1. KLa2MnO5 (Immm), parallel magnetic moments: DFT-LDA net spin moment 0.3 μ_B/atom
2. ZrMn6GaGe5 (P-6m2): HSE calculated band gap 0.0 eV
3. SnGeO4, sheet: PBEsol+D3 electron affinity χ 5.5 eV
4. MgHgZnS3 (Imm2): DFT-LDA electron effective mass m* 0.15 m0